reduced-density amorphous InGaZnO₄ (ρ = 5.53 g cm⁻³), O atom (bonded to 1 In and 2 Ga at 1.83 to 2.12 Å), melt-quench model no. 5, without defects by r2SCAN with semicore states (remark: such values missed their lab check; a learned potential made the glass) → nuclear quadrupole coupling constant C_Q of ¹⁷O 3.13 MHz